Calculated properties

Within PBE, HfPtSi2 (Pmn21) (ε_biax = -1.2% in the (001) plane) is found to have a lattice constant a of 4.054 Å, a lattice parameter b of 5.701 Å, a unit-cell parameter c of 5.365 Å, a volumetric mass density of 11.51 g/cm³, an average nearest-neighbor distance ⟨d_NN⟩ of 2.573 Å and a minimum first-shell distance around Pt of 2.512 Å.

Within rSCAN, a two-dimensional (2D) nanosheet of GeSe (remark: doubtful: it relaxed to a cell whose proportions differ from the given one's by over 8%) is found to have a theoretical smallest direct gap of 1.930 eV.

Hf2CoPt3Si4 (C222) was studied in PBE, where its E_form equals -0.74 eV/atom.

Within GW (G₀W₀@PBE), 2H-WSe2 (+1.5% equibiaxial strain in (0001), other strain components zero) is found to have a theoretical electronic band gap of 1.35 eV. Measurements on unstrained WSe2 (2H, P63/mmc) find a band gap of 1.2 eV (bulk, indirect).

Within PBE+D3, Cs2LiInBr6 (Fm-3m) is found to have an atomic volume of 33.8 Å3/atom.

PtPdSe4 (P21/c) (ε_biax = -1% in the (001) plane) was studied in rev-vdW-DF2, where its ΔE vs. the undeformed cell equals 1.717 meV/atom and its mean in-plane stress σ_∥ (positive = tensile) equals -1.204 GPa.

Within RPBE, Sc5GaN6 (P2/m) is found to have an orientationally averaged effective hole mass (harmonic average) of 0.384 m0.

RuWO5 (I4mm) was studied in rSCAN, where its net magnetic moment μ equals 0.22 Bohr magnetons per atom.

GaAlNSb (Cm) was studied in PET-MAD-S 1.6 (machine-learned potential) (remark: without LO-TO splitting), where its maximum zone-center phonon frequency (no LO-TO splitting) equals 836 1/cm.

TiTaNbRu3 (Pmm2) was studied in PET-OMAD-S (machine-learned potential), where its E_form equals -0.41 eV/atom.

Within rSCAN, Ni3ZnN (Pm-3m) (on the lattice of Ni3ZnC) is found to have a DOS within ~0.2 eV of E_F of 0.617 states/eV per atom and a max. atomic spin moment m_s of 0.000 μB.

Cr2Br5 (C2/c) was studied in PBE, where its atomic volume equals 27.7 Å3/atom.